According to DFT-r2SCAN, Y3Pd2Sn7 (R-3m) has a formation energy of -0.3 eV atom⁻¹.
According to r²SCAN+SOC, ScAg5As (No. 123) ((001) in-plane biaxial strain of +2%) has a volume of 19 Å³/atom.
According to mBJ, KTlO (No. 12) (uniaxially strained by -3.6% along [010], zero transverse strain) has a m_e* of 0.49 m₀.
According to DFT-PBEsol, Cr3Hf4 (No. 139) has a volume of 17 Å³/atom.
At the DFT-r2SCAN level, TiTaFePt (No. 216) (lattice fixed to that of TiTaFeCo) shows a density of states N(E) averaged over approximately E_F ± 0.2 eV of 1.002 states/eV per atom, a mean carrier speed at the Fermi energy of 3.311 10⁵ m/s, an electron spin polarization in an energy window around E_F of 1.41 %, a shear modulus (VRH average) of 56.32 GPa, a VRH-averaged elastic modulus E of 159.3 GPa and a C11 of 351.9 GPa.
According to DFT-HSE06, Sr2Ag2PSb (No. 187) (remark: doubtful: it includes the strain energy of another functional's geometry) has a formation energy of -0.8 eV atom⁻¹.
At the DFT-r2SCAN level, Au9InSn2 (P-6m2) (+3% biaxial strain in the (0001) plane) shows a calculated energy gap of 0.0 eV.
According to DFT-HSE06, rhombohedral perovskite KNbO3 ((11-20)-plane biaxial strain: -4.5%, cell clamped out of plane) has an avg. NN distance r_NN of 2.032 Å, a smallest first-neighbour distance of niobium of 1.873 Å and a maximum distance from Nb to its first-shell neighbors of 2.059 Å.
According to MACE-MPA-0+D3(BJ) (machine-learned potential), AlInSi2O6 (No. 149) (remark: doubtful: the cell is unstable against strain in DFT) has a B_0 of 49 GPa.
At the DFT-PBEsol level, Cs2CoSeSF (No. 8) (remark: doubtful: it relaxed to a cell whose proportions differ from the given one's by over 8%) shows a C13 of 31.09 GPa, a C33 of 91.96 GPa, a C44 of 27.02 GPa, a VRH Poisson's ratio of 0.275, a longitudinal acoustic velocity (polycrystalline average) of 3.970 km/s and an aggregate shear-wave velocity V_S of 2.212 km/s.
At the DFT-HSE06 level, Cu3Au-type PtCu3 ((110) in-plane biaxial strain of -1%) shows a volume of 13 Å³/atom.
According to DFT-r2SCAN, Rb2TaNbO6 (No. 44) has a calculated minimum direct energy gap of 2.707 eV.